BeSeO$_4$ (space group I$\bar{4}$), in the unit cell of BeSO$_4$ / r²SCAN / C$_{33}$: 92.75 GPa / C$_{44}$: 43.01 GPa / Voigt-Reuss-Hill Poisson ratio ν$_{VRH}$: 0.241 / polycrystalline longitudinal elastic wave velocity v$_l$: 5.011 km/s / polycrystalline transverse sound velocity: 2.928 km/s / elastic-constant Debye temperature T$_D$: 426.7 K
Sr$_3$MgO$_4$ (space group P4/mmm), in the unit cell of Ca$_3$MgO$_4$ / GGA-PBEsol / C$_{33}$: 444.7 GPa / C$_{44}$: 43.40 GPa / Voigt-Reuss-Hill Poisson ratio ν$_{VRH}$: 0.333 / polycrystalline longitudinal elastic wave velocity v$_l$: 7.460 km/s / polycrystalline transverse sound velocity: 3.732 km/s / elastic-constant Debye temperature T$_D$: 534.7 K
CaMgNH (space group I4$_1$md) / GGA-PBE / C$_{33}$: 95.99 GPa / C$_{44}$: 54.33 GPa / Voigt-Reuss-Hill Poisson ratio ν$_{VRH}$: 0.183 / polycrystalline longitudinal elastic wave velocity v$_l$: 7.620 km/s / polycrystalline transverse sound velocity: 4.748 km/s / elastic-constant Debye temperature T$_D$: 652.6 K
AlIn$_3$PSb$_3$ (space group R3m) / GGA-PBEsol / C$_{33}$: 93.50 GPa / C$_{44}$: 20.18 GPa / Voigt-Reuss-Hill Poisson ratio ν$_{VRH}$: 0.291 / Vickers hardness H$_V$ from an empirical formula: 3.619 GPa / polycrystalline longitudinal elastic wave velocity v$_l$: 3.955 km/s / polycrystalline transverse sound velocity: 2.146 km/s